DFT results

## SiO$_2$(101) (α-cristobalite, 4.9 single silanols/nm²), band of the O-H stretch of weakly hydrogen-bonded OH bonded to Si (the 3rd highest in wavenumber of 3 such; one mode per cell) at the reacting site after the step O-H* + HfCp2Cl2 → O-Hf(C5H5)2Cl* + HCl, simulation cell of 1.6 nm²
DFT-PBEsol results
remark: such values missed their lab check in r2SCAN+rVV10; the product may have lower forms
harmonic frequency: 3501 cm⁻¹